| formula | symmetry | case | theory | remark | surface formation energy [J/m²] |
|---|---|---|---|---|---|
| PtSnTe (100) surface | Pca21 | 13.0 Å film | HSEsol | doubtful: it includes the strain energy of another functional's geometry | 0.97 |
| Sr2CuO2Br (11-20) surface | R-3m | 8.0 Å film | PBEsol+U+D3 | doubtful: it includes the strain energy of another functional's geometry | 0.91 |
| Sc3Pt2 (10-10) surface | P-3m1 | 15.7 Å film | DFT-r2SCAN | - | 1.82 |
| Sc4CoSb | C2/c | (001) surface, 12.6 Å film | PET-OMat-S+D3(BJ) (machine-learned potential) | - | 1.63 |
| Ag2ClF2 (001) surface | Fddd | 7.1 Å film | MS-PBEl | doubtful: it includes the strain energy of another functional's geometry | 0.05 |
| YAgSnTe3 (010) surface | P21/m | 8.5 Å film | PET-OMAD-S (machine-learned potential) | - | 0.42 |
| RuRh | P-3m1 | (10-10) surface, 9.3 Å film | r2SCAN+SOC | doubtful: it includes the strain energy of another functional's geometry | 2.81 |
| Cu2CdGeS4 (100) surface | I-42m | 5.5 Å film | DFT (LDA) | doubtful: it includes the strain energy of another functional's geometry | 1.03 |